DFT results

At the HISS level, the point defect V_Ge in rutile germanium(IV) oxide [P42/mnm] (N↑ − N↓ equivalent to 2 μB at q = 0 and 1 μB at q = -1) (remark: the same atoms are lower as another defect; this method missed its lab check) shows a (0/−) CTL above the VBM of 2.28 eV and a (0/−) CTL below the CBM of 2.75 eV.
According to LAK on r²SCAN geometries, an O vacancy holding one H (charge 0; as H on metal; the missing O was bonded to 1 In, 1 Ga and 1 Zn; nearest metals Zn at 1.7 Å, Ga at 1.8 Å, In at 2.3 Å, Zn at 3.4 Å and Zn at 3.5 Å) in amorphous multicomponent oxide with In, Ga and Zn cations in a mole ratio of 5:1:6 (remark: not checked against measurements; a learned potential made the glass; it may ionize in a larger cell; this form is never the stable one in HSE06) has a square root of the second central moment of the full EPR spectrum due to In, Ga and H hyperfine interactions of 73.8 mT, a standard deviation σ of the entire In, Ga and H hyperfine pattern in ESR after removing the nucleus with the largest contribution of 11.7 mT and a PR_spin (fraction of cell, ≈160 atoms) of 0.043.
According to r²SCAN-D4/SMD//B3LYP-D4, the HF + Si(OH)3(CH2SiF3) reaction yielding Si(OH)3(CH3) + SiF4 in water (undissociated solutes at 1 mol L⁻¹ in pure water, no explicit solvent molecules) (remark: checked against only a few measurements; the continuum hydrates HF too weakly) has a reaction Gibbs energy ΔrG at 25 °C of -102.6 kJ mol⁻¹.
At the rev-vdW-DF2 level, Ru(cymene)(chd) adsorbed on Ru(10-15) precovered with 0.6 cymene per nm² (1.69 nm² cell, chd: 1,3-cyclohexadiene, cymene: p-cymene) (remark: an adsorbate's ring lies on the surface, and has nearly left its metal; it may split as it lands; the search may have missed a lower arrangement of the layer) shows a shortest adsorbate-surface Ru-Ru bond length of 2.50 Å, a minimum bond length from adsorbed-species carbon to surface ruthenium of 2.14 Å, a largest C-C bond length inside the adsorbate of 1.54 Å and a longest Ru-C bond length in the adsorbate of 2.26 Å.
At the HSE06 hybrid DFT level, H interstitial in amorphous In-Si-Zn-O (In:Si:Zn = 3:1:2) (EF at the CBM, referenced to ½H2) (remark: a learned potential made the glass; not checked against measurements) shows a sample-to-sample standard deviation of E_form at the most favourable site, charge state +1 of 0.11 eV and a standard deviation of the per-sample minimum formation energy over sites for q = -1 (non-hydride configurations excluded at q = -1) of 0.24 eV.
At the HSE06 hybrid DFT level, oxygen vacancy in amorphous indium–scandium oxide (In:Sc atomic ratio 5:1) (site-averaged value) (remark: a learned potential made the glass; probably too shallow; leaves out levels buried in the valence band, so may be too shallow) shows a position of the filled Kohn-Sham defect state relative to the CBM, q = 0 of -1.14 eV.
At the r²SCAN+rVV10 level, the reaction H2O → OH* + H* (dissociative adsorption) on clean (111) surface of Pd (1.05 nm² surface cell) (remark: r2SCAN+rVV10's magnetism here may be an artefact) shows a zero-point energy correction to the activation energy from the adsorbed state of -0.21 eV, a zero-point energy correction to the transition-state energy relative to the separated reactants of -0.14 eV, a zero-point vibrational energy (ZPVE) correction to the adsorption energy of the reactant before it reacts of 0.07 eV and a ΔZPE of reaction (separated reactants → product) of -0.06 eV.
At the HSE06 on r²SCAN+rVV10 geometries level, polar orthorhombic (Pca21) Hf0.5Zr0.5O2 with Mg on 6.25% of the cation sites and compensating vacancies on 3.12% of the O sites ((111) film at 0% biaxial strain, one quasi-random Hf15Zr15Mg2O62 cell, uniform polarization reversal with oxygen crossing the cation planes, through Pbcm) shows a computed bandgap energy (at the transition state) of 4.88 eV.